1. cleavage of the Ga–As bond by HF in water for the GaCl2(H2O)-AsH2 cluster model of GaAs, 3 additional explicit waters, etchant concentration 1 mol/L, via initial coordination of the entering group to the metal: r²SCAN-D4/SMD//B3LYP-D4 (remark: this method missed its lab check; the change with temperature is unreliable; the metal has fewer neighbors than in many solids, so may react far more easily than its film; the metal may hold too few waters; ωB97M-V's barriers on metals are below measured ones) lg(k/s⁻¹) per bond from Eyring theory at 80 °C and c(etchant) = 1 mol/L 6.4
2. vanadium (Im-3m), N–vacancy complex, N adjacent to 5 V: DFT-r2SCAN (remark: run without spin, though r2SCAN would give the crystal moments) lowest of the three local vibrational mode energies of N (host atoms fixed) 58 meV, N vibrational energy ħω (middle of three modes, frozen host lattice) 73 meV, highest vibrational mode energy ħω of N (host atoms fixed) 73 meV
3. the reaction SiF2I* → SiF2* + I* on Si-terminated C54-TiSi2(111): harmonic transition-state theory on rev-vdW-DF2 (remark: this method missed its lab check on barriers) lg(k_fwd/s⁻¹) at 200 °C 11.4, lg(k_fwd/s⁻¹) at 300 °C 11.5, lg(k_fwd/s⁻¹) at 400 °C 11.7, log10 of the backward rate constant in site⁻¹ s⁻¹ at 300 °C and unit coverages 10.3
4. α-cristobalite SiO2 cut along the (101) plane and hydroxylated to 4.9 Q³ Si–OH groups per nm², etch step (*NH)2(*O)SiF + H2O(g) → (*NH)2SiF(OH) + *OH (H2O breaking the Si-O back bond; NH in place of two of the site's O neighbours), periodic slab with a lateral area of 1.63 nm²: HSE06-D3(BJ)//r²SCAN+rVV10 with a ωB97M-V cluster correction (remark: not checked against measurements) adsorption energy ΔE_ads of the unreacted species (more negative = more strongly bound) -0.66 eV, ΔE (separated reactants → product) 0.24 eV
5. 4H-SiC(0001), with one H on each top Si atom, after adsorbing 4.1 HCl per nm², lateral cell area of 0.98 nm²: r²SCAN+rVV10 (remark: a rebuilt layer, which a real surface needn't reach; on the hexagonally stacked one of this polytype's two terraces; this method missed its lab check on level shifts) modification-induced vacuum level shift, measured against the potential deep inside the slab 0.47 eV
6. Ta2La3N6 (I4/mmm), r2SCAN-relaxed structure: PBEsol + Boltzmann transport with a constant mean free path (remark: the same calculation in r2SCAN missed its lab check; so anisotropic that a polycrystal's value can lie far from the mean) ordinary Hall coefficient R0 at 295 K in a weak field parallel to a (negative for electron-like carriers) -26.2 ×10⁻¹⁰ m³/C, ordinary Hall coefficient R0 in the low-field limit (T = 295 K, H ∥ c, negative for electrons) -10.7 ×10⁻¹⁰ m³/C, ordinary RH at 295 K (low-field limit, directional average, negative if electron-like) -21.0 ×10⁻¹⁰ m³/C
7. Al2O3 on Si(001), O atom (bonded to 1 Si at 1.63 Å and 1 Al at 1.73 Å with an angle of 161°; 3.3 Å from the defect's centre; 1.2 Å into the amorphous Al2O3 from the interface) at a Si dangling bond (backed by three Si) (charge -1; 0.2 Å into the Si from the interface) in a stack: r²SCAN ΔSCF on HSE06 geometries (remark: atoms' shifts narrowly missed their lab check; one small model of the interface) O 1s chemical shift from the average binding energy in the bulk-like region of the amorphous Al2O3 in the absence of the defect -1.57 eV
8. rock salt GaN with Lu on 41.7% of the cation sites, stress-free, one quasi-random Ga28Lu20N48 cell: r²SCAN+rVV10 effective coordination number of Ga 4.8, average bond length of Ga 2.101 Å, effective coordination number of Lu 5.8, average bond length of Lu 2.299 Å, effective coordination number of N 5.0, average bond length of N 2.171 Å
9. ordered Hf0.5Zr0.5O2 (Pc), (O_i + O_i) complex, orthorhombic (polar), alternately stacked (001) planes of Hf and Zr, defect charge +2, first site: O–Hf 2.04–2.13 Å (×2) and O–Zr 2.17 Å (×1), second site: O–Zr 2.04–2.16 Å (×2) and O–Hf 2.13 Å (×1): DFT-r2SCAN (remark: such values missed their lab check) initial-state ΔBE(O 1s) vs. defect-free crystal (single atom at r = 2.9 Å from defect center) 3.18 eV, initial-state ΔBE(O 1s) vs. defect-free crystal (single atom at r = 3.0 Å from defect center) 0.52 eV, initial-state O 1s BE shift vs. pristine bulk (one atom at 3.1 Å from the defect center, lower-valued of 2 distinct environments there) 0.16 eV, O 1s BE(defective) − BE(pristine), initial state only, single atom, higher-valued of 2 kinds of site at 3.1 Å from the defect centre 2.61 eV, initial-state ΔBE(O 1s) vs. defect-free crystal (single atom at r = 3.3 Å from defect center) 0.21 eV, initial-state ΔBE(O 1s) vs. defect-free crystal (single atom at r = 3.9 Å from defect center) 0.52 eV
10. monoclinic hafnia, (Si_Hf + Cu_i) complex, charge -1, C1 symmetry, local vibrational mode: the 2nd highest of 2, mainly a stretch of O-Si: HSE06 at r²SCAN's lattice (remark: its lab check passed, but had no case like this; may lie within the host's longitudinal optical band) harmonic vibrational wavenumber 838 cm-1
11. reaction Sc(CH3NC(CH3)NCH2)Cp2* → ScCp2* + CH3NC(CH3)NCH2* on Al/Sc-terminated Al3Sc(111): RPBE//rev-vdW-DF2 (remark: the barrier may be far too high, as the path may not begin at the reactant's lowest pose) ETS − EIS, with the adsorbed reactant as initial state 1.15 eV
12. reaction IrHCl(g) + e⁻ → IrH⁺(g) + Cl(g) + 2e⁻: ωB97M-V//ωB97X-D3(BJ) (remark: not checked against measurements) 0 K thermochemical threshold energy 12.22 eV
13. IGZO (P2/m), N_O center, Ga and Zn ordered in rows, charge -1, Cs symmetry, local vibrational mode: the highest of 2: DFT-r2SCAN (remark: its lab check passed, but had no case like this) change in harmonic vibrational frequency on ¹⁵N labelling of the ¹⁴N atom of the defect -20.0 cm-1
14. single Ru atom adsorbed on the Ir(111) surface at a biaxial tensile strain of 3%: RPBE (remark: the same calculation in r2SCAN+rVV10 missed its lab check on metal adatoms; functionals disagree on its spin) E_ads (vs. isolated atom, negative = bound) -4.818 eV
15. aqueous HCl + Sn(OH)2(CH3)(OSn(OH)3) reaction that gives Sn(OH)3(CH3) + SnCl(OH)3, un-ionized molecules at 1 M in pure water, without explicit solvation: r²SCAN-D4/SMD//B3LYP-D4 (remark: checked against only a few measurements) ΔrG(25 °C) -59.5 kJ mol⁻¹
16. fluorinated α-Al2O3(0001) with 15.3 F/nm², ligand transfer F* + GeCl4 → Cl* + GeFCl3, which hands Cl to a top Al atom (originally bonded to 3 O and 3 F), lateral cell area of 1.37 nm²: r²SCAN+rVV10 (remark: not checked against measurements) adsorption energy E_ads prior to reaction, with negative values for exothermic adsorption -0.30 eV, energy of reaction from isolated reactants to desorbed products, with the surface in its most stable structure found 1.22 eV
17. half-monolayer (2×1) phase of O in triply coordinated sites on Mo(110), surface Mo atom (bonded to O and 10 Mo, and to O of the adsorbate; 1.1 Å below the adsorbate-free surface's top heavy atom) beside intact adsorbed CF3COOH, surface coverage 0.89 nm⁻²: PBEsol ΔSCF on r²SCAN+rVV10 geometries (remark: its lab check passed, but had no case like this; at best metastable, as a reacted form is lower) BE(Mo 3d5/2) relative to the Fermi edge with single-line experimental calibration 228.19 eV, Mo 3d5/2 CLS relative to the substrate component 0.29 eV
18. AlCl3 on an initially clean (10-10) surface of GaN, coverage 1.01 × 10¹⁴ cm⁻², molecular state: r²SCAN+rVV10 (remark: not checked against measurements; counts from the monomer, though the vapour can be largely dimers; at best metastable, as a reacted form is lower in r2SCAN+rVV10) electronic adsorption energy ΔE_ads, exothermic negative -3.46 eV
19. fragmentation of surface-bound AlCp(CH3CH(CH2)CH3)2 into Al(CH3CH(CH2)CH3)2 and cyclopentadienyl adsorbates on the aluminum/cobalt-terminated (110) facet of CoAl: rev-vdW-DF2 (remark: the barrier may be too low, as DFT didn't follow the whole path) stretched Al-C bond length in the TS geometry (bond breaking) 3.33 Å, ν_imag of the transition state (magnitude, slab frozen) 20 cm-1, Q_ads^TS (Bader, net) -0.42 e, zero-point energy contribution to the forward activation barrier 0.02 eV
20. beta-gallium(III) oxide (C2/m), Cl_i center, Δμi = 0 for all elements, relative to the elemental phases: r²SCAN with HSE06 band edges (remark: a lower state may be missing; not checked against measurements) formation energy ΔEf with the Fermi level at the center of the bandgap 3.92 eV, stable charge state q at midgap EF 1 e
21. a-GaZnO (Ga:Zn = 5:1), O atom (bonded to 3 Ga; 3.13 Å from the defect) at an O vacancy holding one H (charge +1; as H on metal; the missing O was bonded to 3 Ga; nearest metals Ga at 1.7 Å, Ga at 1.8 Å, Ga at 2.2 Å, Ga at 3.5 Å and Ga at 3.5 Å): DFT-r2SCAN (remark: such values missed their lab check; a learned potential made the glass) ¹⁷O quadrupolar coupling constant C_Q 5.72 MHz, EFG asymmetry parameter η 0.76
22. monoclinic zirconium dioxide, Ru_Zr center, total magnetic moment 2 μB for q = 0 and 1 μB for q = -1: HISS (remark: the host also self-traps holes; from an extrapolated curve; such barriers missed their lab check, and real ones can be far lower) ΔEb for hole capture, q = -1 (classical, from potential energy curves along the configuration coordinate) 1.42 eV
23. Ru(0001) slab with an ordered (2×2) overlayer of O adatoms in threefold hcp positions (¼ monolayer), Cl atom (bonded to Mo; one of 2 alike) of intact adsorbed MoCl5, surface coverage 0.99 nm⁻²: RPBE ΔSCF on r²SCAN+rVV10 geometries (remark: its lab check passed, but had no case like this; at best metastable, as a reacted form is lower) BE(Cl 2p3/2) relative to the Fermi edge with single-line experimental calibration 197.20 eV
24. clean GaP(001)-2×4 with mixed dimers, reaction As4(g) → As4* (adsorption of a growth species), 2.36 nm² cell: r²SCAN+rVV10 (remark: not checked against measurements) adsorption energy (negative if bound) -0.86 eV
25. TiF4(ads) → TiF3(ads) + F(ads) on TiN(100) with mixed N/Ti termination: RPBE//rev-vdW-DF2 (remark: this method puts whole depositions too far uphill) energy of reaction with all species adsorbed separately 0.99 eV
26. the gas-phase dissociative ionization e⁻ + Ru(C6H6)(C4H6) → Ru(C4H6) + C6H6⁺ + 2 e⁻, ligand: butadiene: B2GP-PLYP-D3(BJ)//ωB97X-D3(BJ) (remark: not checked against measurements) 0 K thermochemical threshold energy 12.59 eV
27. non-polar orthorhombic (Pbcn) HfO2 with Al on 6.25% of the cation sites, compensating vacancies on 1.56% of the O sites and uncompensated vacancies on 1.56% of the O sites, relaxed lattice parameters and positions (zero stress), one Hf30Al2O62 SQS, no configurational averaging: DFT-PBEsol (remark: not checked against measurements) total energy difference with respect to the polar Pca2_1 polymorph 72.1 meV per formula unit
28. dissociative electron ionisation of isolated N(OH) (products: N, OH⁺, 2 e⁻): ωB97M-V//ωB97X-D3(BJ) (remark: not checked against measurements) 0 K thermochemical threshold energy 16.12 eV
29. diamond cubic silicon (Fd-3m), N_Si center, uncharged, unpaired electrons: 1, N shifted off its ideal site: r²SCAN + T-matrix and Boltzmann transport (remark: this method missed its lab check; leaves out scattering by the defect's spin or reorientation) critical defect concentration for a 10% drop in κL at room temperature 8.1e+18 cm^-3, critical defect concentration for a 50% drop in κL at room temperature 1.2e+20 cm^-3
30. Nb (Im-3m), free-standing 0.67 nm thick (111) film, 7 atomic layers, 300 K, current along [1-21]: PBEsol + non-self-consistent spin-orbit coupling on rescaled r²SCAN geometries (remark: not checked against measurements; functionals differ widely on its moments) ballistic conductance per unit width G/W 6.05 G₀/nm, G_ballistic/A 0.706 ×10¹⁵ S/m², ratio of ballistic conductance per cross-sectional area to that of the bulk 0.367, conductivity normalised by its bulk value at the same constant τ 0.207
31. Al3Pt2 (P-3m1), Pt_Al center, Wyckoff site with 1 equivalent positions per conventional cell, oriented site-symmetry symbol -3m.: PBEsol + dilute-defect thermodynamics (remark: not checked against measurements) effective defect formation energy E_f,eff from the local Arrhenius slope of concentration at 300 °C, stoichiometric compound 2.83 eV, effective defect formation energy E_f,eff from the local Arrhenius slope of concentration at 300 °C, off-stoichiometric with 0.2 at.% excess Al 4.52 eV, effective defect formation energy E_f,eff from the local Arrhenius slope of concentration at 300 °C, off-stoichiometric with 0.2 at.% excess Pt 0.81 eV
32. dissociation of adsorbed CH3N into adsorbed CH2N and H on Rh(111): harmonic transition-state theory on optB88-vdW//rev-vdW-DF2 (remark: the same calculation in rev-vdW-DF2 missed its lab check on barriers) lg(k_fwd/s⁻¹) at 200 °C 3.4, lg(k_fwd/s⁻¹) at 300 °C 5.0, lg(k_fwd/s⁻¹) at 400 °C 6.2, log10 of the backward rate constant in site⁻¹ s⁻¹ at 300 °C and unit coverages 6.4